* AgSe, (110)-cut slab, approx. thickness 10 Å, S instead of the outermost Se: PBE average nearest-neighbor distance 2.455 Å, separation of the outermost nuclei along the surface normal 8.297 Å, nearest-neighbour distance from a substitution site to the rest of the slab 2.358 Å
* MoSeTe (space group P3m1), two-dimensional structure, N = 2 layers: LDA cleaving energy 0.26 J m-2